Compound & Symmetry & Theory & Remark & Result \\
\hline
LiNbO3-type lithium metatantalate & - & DFT (r2SCAN) & - & electron self-trapping energy 0.17 eV; depth of the self-trapped electron's level 0.90 eV \\
V$_2$TeO$_7$ & P2$_1$2$_1$2$_1$ & DFT (r2SCAN) & - & electron self-trapping energy 0.82 eV; depth of the self-trapped electron's level 1.74 eV \\
β-V2O5 & P21/m & r²SCAN+rVV10 & no self-trapped carrier was found & electron self-trapping energy 0.00 eV; self-trapping energy of an electron on a metal or metalloid 0.00 eV \\